Computed values

According to HSE06 on r2SCAN geometries, a Zn atom (bonded to 4 O; 3.77 Å from the defect) at interstitial H (charge +1; as a hydroxyl; nearest metals In at 2.6 Å, In at 2.7 Å, Zn at 3.0 Å, Zn at 3.6 Å and Zn at 3.8 Å) in low-density amorphous structure of InGaZnO4 at 4.75 grams per cubic centimetre (remark: such values missed their lab check; a learned potential made the glass) has a ⁶⁷Zn NMR quadrupolar coupling parameter C_Q of -15.5 MHz.